1. CsKTe$_3$ (110) surface in Cmc2$_1$, 13.9 Å film: PET-OMat-S (machine-learned potential) surface formation energy 0.1 J m-2
2. YSc$_2$Al$_3$N$_6$ in C2/m, neutral Y-on-Sc antisite defect, 36-atom cell, from the pure elements: optB88-vdW (remark: doubtful: it includes the strain energy of another functional's geometry) ΔE$_f$ 1.2 eV
3. LaMn$_2$Si$_2$ (101) surface in I4/mmm, 7.4 Å film: LDA net spin moment 0.9 μB/atom
4. AuGa in Pnma, (001) surface, 16.1 Å film: PBE (remark: doubtful) near-Fermi-level density of states (DOS, window half-width ≈ 0.2 eV) 0.347 states/eV per atom
5. HfZrTi$_2$O$_8$ in Imm2: PBE direction-averaged optical dielectric constant 6.237, static refractive index n(0) averaged over directions 2.497
6. tetragonal NaBH$_4$ (001) surface in P4$_2$/nmc, 14.5 Å film: PBEsol calculated direct band gap 5.823 eV
7. ScInN$_2$ in P2/m: r2SCAN lattice parameter a 5.588 Å, unit cell dimension b 3.257 Å, c-axis length 7.971 Å, mass density 6.449 g/cm^3, mean NN distance 2.272 Å, ∠(a, c) of the conventional cell 90.64 deg
8. CrOCl in Pmmn, nanosheet, 2 layers: rev-vdW-DF2 conduction band minimum below the vacuum level 5.2 eV
9. Hf2ZrTi2N5 in Imm2, (010) surface, 6.6 Å film: PBEsol mean NN distance 2.127 Å, slab thickness between the outermost nuclei 4.617 Å, shortest interatomic contact 1.998 Å
10. ZrOs$_2$ in P6$_3$/mmc: rev-vdW-DF2 near-Fermi-level density of states (DOS, window half-width ≈ 0.4 eV) 0.897 states/eV per atom
11. HfTi3CN in Amm2, neutral Ti vacancy (next to 1 C and 2 N), 24-atom cell, from the pure elements: PBEsol ΔE$_f$ 4.2 eV
12. rock-salt MgO (110) surface, 7.4 Å film: rigid-ion Morse (force field) surface formation energy 2.0 J m-2; vs lab value: MgO (Fm-3m): surface energy 1.2 J/m² (298 K)